DFT results

Task: estimate the r2SCAN+rVV10 result for Li3Y2PuTe6 in C2/m.
Answer: electric field gradient Vzz at Y -0.25 ×10²¹ V/m² and EFG asymmetry parameter η at the Y site 0.51

Q: What does r2SCAN+U+rVV10 give for Rb3AgMn2Br9 (rubidium silver manganese bromide) in P-3m1?
A: The electric field gradient Vzz at Ag is -0.07 ×10²¹ V/m², the EFG asymmetry parameter η at the Ag site is 0.00, the electric field gradient Vzz at Mn is 0.09 ×10²¹ V/m², the EFG asymmetry parameter η at the Mn site is 0.00, the size of the Mn NMR quadrupolar coupling CQ is 0.757 MHz and the Mn NQR frequency ν_NQR (highest line) is 0.227 MHz.